{"formula": "Cd3ZnSeTe3", "sg": "R3m, rhombohedral", "case": "-2.25% biaxial strain in the (10-10) plane", "xc": "SevenNet-0 (machine-learned potential)", "minimum optical phonon frequency ω_min at the Γ point (imaginary modes negative) [cm-1]": 21.94}
{"formula": "ZrRuAuZn", "sg": "Pmmm, orthorhombic", "xc": "DFT-r2SCAN", "theoretical band gap [eV]": 0.00}
{"formula": "CdSnZn2Te4", "sg": "I-4", "xc": "GW (G0W0 from PBEsol)", "theoretical band gap [eV]": 0.83}
{"formula": "NiCu2Zn3", "sg": "P4/mmm", "xc": "DFT-HSE06", "cell volume per atom [Å^3/atom]": 12.7}
{"formula": "Mg2LuAg", "sg": "F-43m", "xc": "DFT-PBEsol", "cell volume per atom [Å^3/atom]": 20.8}
{"formula": "SrMg2SnSi", "sg": "I4mm", "xc": "DFT (LDA)", "remark": "doubtful", "N(E) within ~0.2 eV of EF [states/eV per atom]": 0.370}
{"formula": "YSH", "sg": "P6_3/mmc, hexagonal", "xc": "DFT-PBEsol", "remark": "without LO-TO splitting", "ω_max(Γ) [cm-1]": 1224}
{"formula": "CaNiLiGa", "sg": "R3m, rhombohedral", "xc": "DFT-r2SCAN", "minimum optical phonon frequency ω_min at the Γ point (imaginary modes negative) [cm-1]": 128.5}
{"formula": "W4Ag", "sg": "I4/m, tetragonal", "xc": "DFT-HSE06", "remark": "doubtful: it includes the strain energy of another functional's geometry", "formation energy per atom [eV atom⁻¹]": 0.57}
{"formula": "Ni2AuCu3", "sg": "P4/mmm, tetragonal", "xc": "DFT-HSE06", "N(E) within ~0.2 eV of EF [states/eV per atom]": 0.243}
{"formula": "PbZn3Se2STe", "sg": "Cm, monoclinic", "case": "on the lattice of CdZn3Se2STe", "xc": "TPSSh", "theoretical band gap [eV]": 1.00}
{"formula": "ScAlWO6", "sg": "P312", "xc": "DFT-r2SCAN", "remark": "without LO-TO splitting", "ω_max(Γ) [cm-1]": 832}